{"compound": "In3ScY5", "space_group": "P-62m, no. 189", "method": "DFT (r2SCAN)", "11 component of the elastic stiffness tensor in Voigt notation [GPa]": 103, "12 component of the elastic stiffness tensor in Voigt notation [GPa]": 56.0, "13 component of the elastic stiffness tensor in Voigt notation [GPa]": 24.3, "33 component of the elastic stiffness tensor in Voigt notation [GPa]": 108, "44 component of the elastic stiffness tensor in Voigt notation [GPa]": 35.5}
{"compound": "FeRuTi4", "space_group": "Amm2, no. 38", "method": "DFT (r2SCAN)", "11 component of the elastic stiffness tensor in Voigt notation [GPa]": 255, "12 component of the elastic stiffness tensor in Voigt notation [GPa]": 72.5, "13 component of the elastic stiffness tensor in Voigt notation [GPa]": 104, "22 component of the elastic stiffness tensor in Voigt notation [GPa]": 265, "23 component of the elastic stiffness tensor in Voigt notation [GPa]": 84.1, "33 component of the elastic stiffness tensor in Voigt notation [GPa]": 259}
{"compound": "Mg6BiSb", "space_group": "Amm2", "method": "r2SCAN+rVV10", "remark": "elastically unstable", "44 component of the elastic stiffness tensor in Voigt notation [GPa]": -2.1, "55 component of the elastic stiffness tensor in Voigt notation [GPa]": 18.4, "66 component of the elastic stiffness tensor in Voigt notation [GPa]": 8.0}
{"compound": "Ca2MnTaO6", "space_group": "P21/m", "method": "r2SCAN+U", "44 component of the elastic stiffness tensor in Voigt notation [GPa]": 102, "55 component of the elastic stiffness tensor in Voigt notation [GPa]": 72.6, "66 component of the elastic stiffness tensor in Voigt notation [GPa]": 88.0, "15 component of the elastic stiffness tensor in Voigt notation [GPa]": 27.9, "25 component of the elastic stiffness tensor in Voigt notation [GPa]": -2.7, "35 component of the elastic stiffness tensor in Voigt notation [GPa]": 28.1}